Computed values

- melt-quenched amorphous InGaZnO₄ (quench rate 270 K/ps), O atom (bonded to 2 In and 1 Ga; 3.63 Å from the defect) at an O vacancy holding two H (charge 0; as two H on metals; the missing O was bonded to 2 In and 2 Ga; nearest metals Ga at 1.8 Å, In at 2.1 Å, Ga at 2.4 Å, In at 2.5 Å and In at 3.6 Å): DFT (r2SCAN) (remark: not checked against measurements; a learned potential made the glass; with the core hole its sign may differ) initial-state O 1s binding energy relative to the average for oxygen in the defect-free film -0.05 eV, initial-state contribution to the O 1s binding energy shift, referenced to the same atom with no defect present 0.05 eV
- amorphous In-Ga-Zn oxide (In:Ga:Zn = 1:2:1), O atom (bonded to 2 In and 1 Ga; 2.85 Å from the defect) at an O vacancy holding one H (charge -1; as H on metal; the missing O was bonded to 3 In and 1 Ga; nearest metals Ga at 2.3 Å, In at 2.3 Å, In at 2.4 Å, In at 2.5 Å and Zn at 3.1 Å): DFT (r2SCAN) (remark: not checked against measurements; a learned potential made the glass; it may ionize in a larger cell; metals trap two of the electrons, and in HSE06 such forms are almost never as stable as charge +1; includes a lasting rearrangement of the glass; without the cell's charged background, about 0.2 eV higher per unit of positive charge; with the core hole its sign may differ) initial-state O 1s binding energy relative to the average for oxygen in the defect-free film -0.44 eV, initial-state contribution to the O 1s binding energy shift, referenced to the same atom with no defect present 0.04 eV
- In-Ga-Zn oxide (amorphous, 1:1:2 metal atomic ratio), O atom (bonded to 1 Ga and 3 Zn; to 1 In, 1 Ga and 1 Zn without the defect; 2.18 Å from the defect) at an O vacancy (charge +2; the missing O was bonded to 2 Ga and 1 Zn; nearest metals Zn at 1.9 Å, Ga at 2.2 Å, Zn at 2.5 Å, Zn at 2.6 Å and Ga at 2.9 Å): DFT (r2SCAN) (remark: not checked against measurements; a learned potential made the glass; includes a lasting rearrangement of the glass; without the cell's charged background, about 0.2 eV higher per unit of positive charge; with the core hole its sign may differ) initial-state O 1s binding energy relative to the average for oxygen in the defect-free film 0.24 eV, initial-state contribution to the O 1s binding energy shift, referenced to the same atom with no defect present 0.69 eV
- amorphous In-Zn-O with In:Zn = 2:1, O atom (bonded to 3 In and 1 Zn; 3.07 Å from the defect) at an O vacancy (charge 0; the missing O was bonded to 3 In; nearest metals In at 1.4 Å, In at 2.1 Å, In at 2.4 Å, In at 3.3 Å and In at 3.3 Å): DFT (r2SCAN) (remark: not checked against measurements; a learned potential made the glass; with the core hole its sign may differ) initial-state O 1s binding energy relative to the average for oxygen in the defect-free film -0.03 eV, initial-state contribution to the O 1s binding energy shift, referenced to the same atom with no defect present 0.14 eV
- amorphous Ga-Zn-O with Ga:Zn = 1:5, O atom (bonded to 4 Zn; 2.31 Å from the defect) at interstitial H (charge +1; as a hydroxyl; nearest metals Zn at 2.3 Å, Zn at 2.4 Å, Zn at 2.5 Å, Zn at 2.7 Å and Zn at 2.7 Å): DFT (r2SCAN) (remark: not checked against measurements; a learned potential made the glass; includes a lasting rearrangement of the glass; without the cell's charged background, about 0.2 eV higher per unit of positive charge; with the core hole its sign may differ) initial-state O 1s binding energy relative to the average for oxygen in the defect-free film -0.27 eV, initial-state contribution to the O 1s binding energy shift, referenced to the same atom with no defect present -0.09 eV
- amorphous In-Ga-O with In:Ga = 3:1, O atom (of a hydroxyl; neighbours Ga at 1.91 Å (which has 5 O), Ga at 1.95 Å (5 O); H at 0.978 Å; 0.98 Å from the defect) at interstitial H (charge +1; as a hydroxyl; nearest metals Ga at 2.4 Å, In at 2.5 Å, Ga at 2.5 Å, In at 2.6 Å and In at 3.3 Å): DFT (r2SCAN) (remark: not checked against measurements; a learned potential made the glass; without the cell's charged background, about 0.2 eV higher per unit of positive charge; with the core hole its sign may differ) initial-state O 1s binding energy relative to the average for oxygen in the defect-free film 0.61 eV, initial-state contribution to the O 1s binding energy shift, referenced to the same atom with no defect present 1.26 eV
- In-Ga-Zn oxide (amorphous, 5:1:6 metal atomic ratio), O atom (bonded to 3 In; to 2 In and 2 Zn without the defect; 3.49 Å from the defect) at interstitial H (charge -1; as a hydroxyl; nearest metals Zn at 2.3 Å, Zn at 2.3 Å, Zn at 2.5 Å, In at 2.6 Å and Ga at 2.7 Å): DFT (r2SCAN) (remark: not checked against measurements; a learned potential made the glass; it may ionize in a larger cell; metals trap two of the electrons, and in HSE06 such forms are almost never as stable as charge +1; includes a lasting rearrangement of the glass; without the cell's charged background, about 0.2 eV higher per unit of positive charge; with the core hole its sign may differ) initial-state O 1s binding energy relative to the average for oxygen in the defect-free film 0.06 eV, initial-state contribution to the O 1s binding energy shift, referenced to the same atom with no defect present 0.20 eV
- In-Ga-Zn oxide (amorphous, 3:2:1 metal atomic ratio), O atom (bonded to 2 In and 1 Ga; 2.89 Å from the defect) at an O vacancy holding one H (charge +1; as H on metal; the missing O was bonded to 2 In, 1 Ga and 1 Zn; nearest metals Ga at 1.9 Å, Zn at 2.5 Å, In at 2.7 Å, In at 3.1 Å and In at 3.6 Å): DFT (r2SCAN) (remark: not checked against measurements; a learned potential made the glass; without the cell's charged background, about 0.2 eV higher per unit of positive charge; with the core hole its sign may differ) initial-state O 1s binding energy relative to the average for oxygen in the defect-free film -0.29 eV, initial-state contribution to the O 1s binding energy shift, referenced to the same atom with no defect present 0.05 eV
- In-Ga-Zn oxide (amorphous, 2:1:1 metal atomic ratio), O atom (bonded to 3 In and 1 Zn; 2.94 Å from the defect) at an O vacancy holding one H (charge -1; as H on metal; the missing O was bonded to 3 In and 1 Zn; nearest metals In at 2.0 Å, In at 2.1 Å, Zn at 2.3 Å, In at 2.5 Å and Zn at 3.3 Å): DFT (r2SCAN) (remark: not checked against measurements; a learned potential made the glass; it may ionize in a larger cell; metals trap two of the electrons, and in HSE06 such forms are almost never as stable as charge +1; includes a lasting rearrangement of the glass; without the cell's charged background, about 0.2 eV higher per unit of positive charge; with the core hole its sign may differ) initial-state O 1s binding energy relative to the average for oxygen in the defect-free film -0.20 eV, initial-state contribution to the O 1s binding energy shift, referenced to the same atom with no defect present -0.17 eV
- In-Ga-Zn oxide (amorphous, 1:3:2 metal atomic ratio), O atom (bonded to 1 In, 1 Ga and 1 Zn; 3.56 Å from the defect) at an O vacancy holding one H (charge -1; as H on metal; the missing O was bonded to 2 In, 1 Ga and 1 Zn; nearest metals In at 2.0 Å, In at 2.2 Å, Ga at 2.2 Å, Zn at 2.3 Å and Ga at 3.5 Å): DFT (r2SCAN) (remark: not checked against measurements; a learned potential made the glass; metals trap two of the electrons, and in HSE06 such forms are almost never as stable as charge +1; without the cell's charged background, about 0.2 eV higher per unit of positive charge; with the core hole its sign may differ) initial-state O 1s binding energy relative to the average for oxygen in the defect-free film -0.29 eV, initial-state contribution to the O 1s binding energy shift, referenced to the same atom with no defect present -0.16 eV
- amorphous In-Zn oxide (In:Zn = 5:1), O atom (bonded to 2 In and 1 Zn; 3.44 Å from the defect) at interstitial H (charge +1; as a hydroxyl; nearest metals In at 2.4 Å, In at 2.5 Å, In at 2.6 Å, In at 2.8 Å and In at 3.3 Å): DFT (r2SCAN) (remark: not checked against measurements; a learned potential made the glass; without the cell's charged background, about 0.2 eV higher per unit of positive charge; with the core hole its sign may differ) initial-state O 1s binding energy relative to the average for oxygen in the defect-free film -0.46 eV, initial-state contribution to the O 1s binding energy shift, referenced to the same atom with no defect present 0.19 eV
- a-HfO₂ on a-In₃GaZn₂O₈, model's only O atom bonded to two Ga and two In in the amorphous In3GaZn2O8 in a stack: PBEsol on HSE06 geometries (remark: atoms' shifts narrowly missed their lab check; one small model of the interface) initial-state O 1s core-level shift relative to the mean line inside amorphous In₃GaZn₂O₈ -0.16 eV